Si–O bond-breaking reaction of Si(OH)3-OGa(OH)2(H2O) (a molecular model of gallium silicate) with HF and H3O⁺ acting together in water, 3 additional explicit water molecules, 1 M preassociated etchant, associative pathway / ωB97M-V/C-PCM//B3LYP-D4 (remark: this method missed its lab check; in ωB97M-V/SMD it lies below a neighboring minimum, so is no barrier from that side; includes the metal's uptake of water; the metal may hold too few waters; forms with a further bridge, which can be much lower, were left out) / Gibbs energy of the fourth transition state relative to the separated reactants (H transfer, 25 °C) -2.4 kJ/mol